DFT-PBEsol gives the band of the antisymmetric C-H stretch of CH3 bonded to N (2 modes per cell) at the reacting site before the step NMe2* → NMe* + CH3* (earlier: NMe2 is adsorbed alone) on bare Mo(110) surface (cell area 1.1 nm²) an average length of the bonds undergoing the stretching vibration of 1.109 Å.
r2SCAN+rVV10 predicts that the band of the Si-O stretch of OH bonded to Si (mixed with the bend of OH bonded to Si; motion of the slab's own bonds; 5 modes per cell) at the reacting site after the step Hf-O-H* + AlMe3 → Hf-O-AlMe2* + CH4 (earlier: HfCl4 binds at O-H and loses Cl as HCl, then H2O replaces the grafted group's Cl with OH, releasing HCl (three times)) on Q³ α-cristobalite SiO2(101) surface (4.9 SiOH nm⁻²) (cell area 1.6 nm²) (remark: the product may have lower forms) has an average length of the bonds undergoing the stretching vibration of 1.616 Å, a longitudinal Cartesian force constant between the bonded atoms of 28.2 eV/Å² and a proportion of the band due to the named motion of 57 %.
DFT-PBEsol predicts that the band of the symmetric Ru-C stretch of CH bonded to two C and Ru (one mode per cell) at the reacting site after the step RuCp2 → Ru(C5H5)* + C5H5* on bare Rh(111) surface (cell area 1.0 nm²) (remark: the product may have lower forms) has an average length of the bonds undergoing the stretching vibration of 2.218 Å.
DFT-PBEsol gives the band of the Si-Ge stretch of GeH3 bonded to Si (mixed with the motion of the slab's own bonds; one mode per cell) at the reacting site after the step GeH4(g) → GeH3* + H* (at the two atoms of one dimer (bare Si and bare Sn)) on adsorbate-free Si(001)-(2x1) (cell area 2.4 nm²) (remark: the product may have lower forms) an average length of the bonds undergoing the stretching vibration of 2.376 Å.
rev-vdW-DF2 predicts that the band of the antisymmetric N-C stretch of CH3 bonded to N (mixed with the rock of CH3 bonded to N; one mode per cell) at the reacting site before the step NMe2* → NMe* + CH3* (earlier: NMe2 is adsorbed alone) on bare Ru(0001) (1.0 nm² cell) has an average length of the bonds undergoing the stretching vibration of 1.469 Å.
r2SCAN+rVV10 gives the band of the antisymmetric Mo-Cl stretch of Cl bonded to Cu and Mo (one mode per cell) at the reacting site after the step MoO2Cl2 → MoOCl2* + O* on bare Cu(111) surface (cell area 0.9 nm²) (remark: the product may have lower forms) an average length of the bonds undergoing the stretching vibration of 2.316 Å and a longitudinal Cartesian force constant between the bonded atoms of 10.3 eV/Å².
r2SCAN+rVV10 gives the band of the antisymmetric N-H stretch of weakly hydrogen-bonded NH2 bonded to Hf and Si (mixed with the N-H stretch of weakly hydrogen-bonded NH bonded to two Si; one mode per cell) at the reacting site after the step N-H* + Hf(NMe2)4 → N-Hf(NMe2)3* + HNMe2 on β-Si3N4(0001) with NH2 and NH coverages of 6.0 and 6.0 nm⁻² (cell area 1.5 nm²) (remark: the product may have lower forms) an average length of the bonds undergoing the stretching vibration of 1.016 Å, a longitudinal Cartesian force constant between the bonded atoms of 39.9 eV/Å², a proportion of the band due to the named motion of 80 % and a hydrogen-bonded H···C separation of 2.55 Å.
rev-vdW-DF2 predicts that the band of the O-H stretch of OH bonded to two Al (one mode per cell) at the reacting site after the step O-SiMe3* + TiCl4 → O-TiCl3* + SiMe3Cl (earlier: SiMe3(NMe2) binds at O-H and loses NMe2 as HNMe2) on hydroxylated (0001) surface of α-Al2O3 at a bridging OH coverage of 15.3 nm⁻² (cell area 1.4 nm²) (remark: the product may have lower forms) has an average length of the bonds undergoing the stretching vibration of 0.970 Å.